DFT results

| Formula | Space group | Case | Theory | Remark | Result |
|---|---|---|---|---|---|
| GaAl2N3 | P63mc, no. 186 | neutral nitrogen vacancy defect (Vac_{N}) (next to 3 Al and 1 Ga), calculated in a cell of 48 atoms | DFT-PBEsol | - | average outward displacement of the defect's nearest neighbors -0.041 Å; maximum host-atom displacement 0.135 Å |
| ordered Hf0.75Zr0.25S2 | P-3m1, no. 164 | - | r2SCAN+rVV10 | - | theoretical max. energy gap near EF 1.211 eV; theoretical energy separation between the highest filled and lowest empty states 1.211 eV |
| D019 Ti3Ga | P63/mmc | - | DFT-PBEsol | - | E_f -0.35 eV per atom |
| ScCoSi | Pnma, no. 62 | (010) face, slab thickness = 5.9 Å | DFT-PBE | - | E_vac − EF 3.69 eV |
| Na2AgIn3S6 | C2/m, no. 12 | phosphorus-on-sulfur substitution (P_{S}) (site 2 of 2), substitution level 1/18 | DFT-PBEsol | - | lattice parameter a 6.564 Å; lattice constant b 11.37 Å; c-axis lattice parameter 6.841 Å; mean dopant–neighbour distance over the 6 closest atoms 2.714 Å; relative change in volume per atom 0.145 % |
| ordered In0.5Al0.5P | P-4m2, no. 115 | gallium-on-aluminum substitution (Ga_{Al}), substitution level 1/8 | PBE+D3(BJ) | doubtful: it includes the strain energy of another functional's geometry | energy of substitution 0.43 eV |
| AuAl | - | film, in (001) orientation,, ≈12-Å-thick layer | WC | - | E_vac − EF 4.34 eV |
| ordered Sn0.5Si0.5C | R3m, no. 160 | - | HSEsol | - | theoretical band-gap energy 1.67 eV |
| WRuSi | P31m | Al substituting for Si (3-fold site), 1 in 9 | DFT-r2SCAN | - | energy of substitution 0.95 eV |
| ordered AlAs0.5Sb0.5 | R3m, no. 160 | neutral antimony vacancy defect (Vac_{Sb}), 28-atom supercell, referenced to the pure elements | DFT-PBE | doubtful: it includes the strain energy of another functional's geometry | defect formation enthalpy ΔHf 2.51 eV |
| ordered Hf0.5Ti1.5N | Amm2, no. 38 | oxygen-on-nitrogen substitution (O_{N}) (next to 1 Hf and 5 Ti), substitution level 1/8 | MACE-MPA-0 (machine-learned potential) | - | energy of substitution -1.68 eV |
| TiGeSi | Fdd2, no. 43 | (110) face, slab thickness = 8.5 Å | DFT (LDA) | - | E_vac − EF 4.46 eV |
| HfTaNb2C4 | P4/mmm | Sn substituting for Ta, 1 in 4 | DFT-PBEsol | - | energy of substitution 5.40 eV |
| Si5C | P-6m2, no. 187 | - | LAK | - | electronic density of states near the Fermi level (within about 0.4 eV) 0.065 states/eV per atom |
| Ge3C | R3m, no. 160 | - | GFN1-xTB (tight binding) | - | electronic density of states near the Fermi level (within about 0.4 eV) 0.115 states/eV per atom |
| Hg2ZnCdTe4 | I-42m, no. 121 | - | Stillinger-Weber (force field) | - | arithmetic mean of the Voigt and Reuss shear moduli 17.16 GPa; Hill-averaged Young's modulus 45.65 GPa; highest phonon frequency at q = 0 for the cell used in the calculation 250.7 cm^-1; HgZnTe2–HgCdTe2 mixing energy (P-4m2 endmembers as reference) 0.675 meV/atom; Hill-averaged Poisson ratio 0.331; longitudinal sound speed in the polycrystalline material 3.114 km s⁻¹ |
| CsScBr3 | Pm-3m, no. 221 | - | DFT-PBE | - | electronic density of states near the Fermi level (within about 0.4 eV) 0.619 states/eV per atom; arithmetic mean of the Voigt and Reuss shear moduli 15.42 GPa; Hill-averaged Young's modulus 38.89 GPa; elastic stiffness constant C11 53.52 GPa; elastic stiffness constant C12 13.91 GPa; elastic stiffness constant C44 13.03 GPa |
| Hf3S5Se | Cm, no. 8 | - | GLLB-SC | doubtful | electron band mass 0.61 mₑ |
| Ga3As2Sb | I-4m2 | (100) surface, 8.2 Å film | DFT-PBEsol | - | E_surf 0.61 J m⁻² |
| GeSb2Se2Te2 | R3m, no. 160 | neutral antimony-on-tellurium antisite defect (Sb_{Te}) (6-fold site), 28-atom supercell, referenced to the pure elements | DFT (LDA) | doubtful: it includes the strain energy of another functional's geometry | defect formation enthalpy ΔHf -0.41 eV |
| AgInSe2 | P3m1, no. 156 | - | DFT-PBEsol | doubtful | average Fermi velocity 2.521 10⁵ m/s |
| HfTi3C2N2 | Pmm2, no. 25 | - | SCAN | - | electronic density of states near the Fermi level (within about 0.4 eV) 0.254 states/eV per atom |
| NiCu | C2/m, no. 12 | (001) face, slab thickness = 4.2 Å | r2SCAN+rVV10 | - | electronic density of states near the Fermi level (within about 0.2 eV) 1.298 states/eV per atom |
| Ag3In2Sn | P4/mmm, no. 123 | - | DFT-r2SCAN | - | lattice parameter a 3.113 Å; c-axis lattice parameter 12.92 Å |